Computed values

At the r2SCAN+rVV10 level, SiMe3(NMe2) adsorbed on Si(111), with one OH on each top Si atom (coverage 0.87 per nm², intact) (remark: an idealized termination) shows a d_min(H···N) for O-H···N hydrogen bonds donated by the surface of 1.69 angstrom, a largest-magnitude change in Si-N bond length on adsorption (signed) of 0.033 angstrom and a largest-magnitude change in C-N bond length on adsorption (signed) of 0.018 angstrom.